With PBEsol on r2SCAN geometries, we obtain for interstitial Re in ZrB2 (space group P6/mmm) (remark: not checked against measurements; may not be converged with the cell's size; it pushes an atom of B off its site) a solution energy of Re relative to bulk Re of 11.17 eV.
Calculations on the C interstitial (C$_{\mathrm{i}}$) in Ta$_4$N$_5$ (space group I4/m) (energetically most favorable site, C–N coordination number 1, host N moved off regular sites, C supplied by CH$_4$ releasing H$_2$) with PBEsol on rescaled r2SCAN geometries (remark: not checked against measurements) yield a solution energy without ZPE correction of 4.70 eV and a solution energy including r2SCAN zero-point energy of 4.19 eV.
With PBEsol on r2SCAN geometries, we obtain for Ca on Ni's site in NiSi2 (space group Fm-3m) (remark: not checked against measurements) a solution energy of Ca relative to bulk Ca and bulk Ni of 5.42 eV.
Calculations on Ge on Ru's site in RuSi (space group Pm-3m) with PBEsol on r2SCAN geometries (remark: not checked against measurements; may not be converged with the cell's size) yield a solution energy of Ge relative to bulk Ge and bulk Ru of 4.65 eV.
Calculations on Ti_i in amorphous Ta$_{40}$W$_{35}$Si$_{25}$ (initial guess: largest voids, structure relaxed, mean across sites) with r2SCAN (remark: not checked against measurements; a learned potential made the glass; the glass settled further at some sites) yield a solution energy referenced to bulk Ti of 0.68 eV.
With RPBE on r2SCAN geometries, we obtain for a Ge dopant on a Ti site (Ge$_{\mathrm{Ti}}$) in TiTaN$_2$ (space group I4$_1$/amd) (atomically ordered alloy) (remark: not checked against measurements) a solution energy of Ge relative to bulk Ge and bulk Ti of 5.19 eV.
With PBEsol on r2SCAN geometries, we obtain for an extra Sb atom in amorphous TaB2 (relaxed from the largest voids, mean over sites) (remark: not checked against measurements; a learned potential made the glass) a solution energy referenced to bulk Sb of 3.36 eV.
With PBEsol on r2SCAN geometries, we obtain for an Os dopant on a Ti site (Os$_{\mathrm{Ti}}$) in TiSi (space group Pnma) (remark: not checked against measurements) a solution energy of Os relative to bulk Os and bulk Ti of 2.12 eV.
Calculations on a Ga dopant on a W site (Ga$_{\mathrm{W}}$) in WSi$_2$ (space group I4/mmm) (chemical-potential range limited by precipitation of the pure elements or by vacancies forming spontaneously, without other compounds as competing phases) with optB86b-vdW on r2SCAN geometries (remark: not checked against measurements; may not be converged with the cell's size) yield a defect formation energy of dissolved Ga, W-rich chemical potentials, bulk Ga reference of 4.23 eV and a defect formation energy of dissolved Ga, Si-rich chemical potentials, bulk Ga reference of 3.30 eV.
With r2SCAN, we obtain for an Os dopant on a Si site (Os$_{\mathrm{Si}}$) in IrSi (space group Pnma) (remark: not checked against measurements) a solution energy of Os relative to bulk Os and bulk Si of 3.92 eV.
With PBEsol on r2SCAN geometries, we obtain for a Mn dopant on a N site (Mn$_{\mathrm{N}}$) in V$_2$N (space group P$\bar{3}$1m) (lowest-energy inequivalent site) (remark: not checked against measurements) a solution energy of Mn relative to bulk Mn and N$_2$ of 5.99 eV.
Calculations on an isolated Co atom dissolved interstitially in a-C:H (H atomic fraction 36%) (charge +1, Fermi level at the gap centre, ⟨lowest-energy site⟩ averaged over the simulation cells) with HSE06 on r2SCAN geometries (remark: not checked against measurements; the glass is a bond-switching model) yield a solution energy relative to a free cobalt atom of -1.40 eV.
Calculations on the Mn interstitial (Mn$_{\mathrm{i}}$) in TaN (space group P$\bar{6}$2m) with RPBE on r2SCAN geometries (remark: not checked against measurements; may not be converged with the cell's size) yield a solution energy of Mn relative to bulk Mn of 6.58 eV.
Calculations on N trapped at a vacancy in Ta (space group Im-3m) (N next to 6 Ta, including the vacancy's formation, N taken from N2 gas) with RPBE on rescaled r2SCAN geometries (remark: not checked against measurements) yield a solution energy without ZPE correction of 0.40 eV and a solution energy including r2SCAN zero-point energy of 0.43 eV.
Calculations on an Y dopant on a Ni site (Y$_{\mathrm{Ni}}$) in NiAl (space group Pm$\bar{3}$m) with optB86b-vdW on r2SCAN geometries (remark: not checked against measurements; may not be converged with the cell's size) yield a solution energy of Y relative to bulk Y and bulk Ni of 3.62 eV.
With PBE0-D3(BJ) on r2SCAN+rVV10 geometries, we obtain for one H2 molecule in Na$_2$Si$_2$O$_5$ in non-crystalline form (most stable site in a single supercell, center 2.83 Å from the nearest unperturbed host atom, shortest guest–host distance d(H–O) = 2.53 Å) (remark: not checked against measurements; a learned potential made the glass) a dissolution energy (referenced to the free gas, negative if favorable) of -0.21 eV.
With PBEsol on r2SCAN geometries, we obtain for an interstitial Be atom in porous organosilicate glass (SiCOH) with two methyls per three Si atoms (charge +1, Fermi level at the gap centre, ⟨lowest-energy site⟩ averaged over the simulation cells) (remark: not checked against measurements; the glass is a bond-switching model) a solution energy referenced to bulk Be of 2.00 eV and a solution energy relative to a free beryllium atom of -1.98 eV.
With optB86b-vdW on r2SCAN geometries, we obtain for a Fe dopant on a vanadium site (Fe$_{\mathrm{V}}$) in VN (space group P$\bar{6}$m2) (remark: not checked against measurements) a solution energy of Fe relative to bulk Fe and bulk V of 2.79 eV.
With r2SCAN, we obtain for interstitial P in CoSi (space group P213) (most stable site, P takes a site of Si and pushes that atom out, P next to 6 Co and 2 Si, one Si atom moved from its own site to a site of Co, host Co displaced off the lattice sites, P taken from PH3 with release of H2) (remark: not checked against measurements) a solution energy without ZPE correction of 5.92 eV and a ZPE-corrected solution energy of 5.76 eV.
Calculations on Pt on C's site in HfC (space group Fm-3m) with optB86b-vdW on r2SCAN geometries (remark: not checked against measurements) yield a solution energy of Pt relative to bulk Pt and diamond of 3.97 eV.
With RPBE on r2SCAN geometries, we obtain for an Au dopant on a Mo site (Au$_{\mathrm{Mo}}$) in MoN (space group Pnma) (remark: not checked against measurements; the perfect host can distort, which makes this less sure) a solution energy of Au relative to bulk Au and bulk Mo of 4.60 eV.
With RPBE on rescaled r2SCAN geometries, we obtain for the Br interstitial (Br$_{\mathrm{i}}$) in Al$_3$Sc (space group Pm$\bar{3}$m) (ground-state configuration, Br kicks out Al and occupies its site, 9 Al + 4 Sc neighbours, host Al off lattice sites, Br supplied by HBr with H$_2$ evolved) (remark: not checked against measurements) a solution energy without ZPE correction of 4.68 eV and a solution energy including r2SCAN zero-point energy of 4.67 eV.
With RPBE on r2SCAN geometries, we obtain for a Mn dopant on a Si site (Mn$_{\mathrm{Si}}$) in NbSi$_2$ (space group P6$_2$22) (chemical-potential range limited by precipitation of the pure elements or by vacancies forming spontaneously, without other compounds as competing phases) (remark: not checked against measurements) a defect formation energy of dissolved Mn, Nb-rich chemical potentials, bulk Mn reference of 0.47 eV and a defect formation energy of dissolved Mn, Si-rich chemical potentials, bulk Mn reference of 1.26 eV.
With PBEsol on r2SCAN geometries, we obtain for Na on the Sc site in cubic ScAl (space group Pm-3m) (remark: not checked against measurements) a solution energy of Na relative to bulk Na and bulk Sc of 1.58 eV.